Compound & Space group & Case & Theory & Result & measured \\
\hline
otavite (CdCO$_{3}$) & R$\bar{3}$c, no. 167 & - & DFT-r2SCAN & lowest zone-centre optic mode frequency (negative when imaginary) 89.82 cm⁻¹; average ε$_{∞}$ 3.129; polarization-averaged long-wavelength refractive index 1.769; double refraction (n$_{e}$ − n$_{o}$) -0.221 & refractive index = 1.851 (otavite, calcite type, at 589 nm, in the basal plane) \\
In$_{2}$TeSe & R3m, no. 160 & - & PBE+D3(BJ) & lowest zone-centre optic mode frequency (negative when imaginary) 35.78 cm⁻¹ & - \\
Cs$_{3}$As & Fm$\bar{3}$m, no. 225 & under 2 GPa & DFT (LDA) & lowest zone-centre optic mode frequency (negative when imaginary) 71.95 cm⁻¹; double refraction (n$_{e}$ − n$_{o}$) 0.000 & - \\
rhombohedral GeTe & - & (0001) in-plane biaxial strain of -1.6% & DFT (LDA) & lowest zone-centre optic mode frequency (negative when imaginary) 101.0 cm⁻¹ & - \\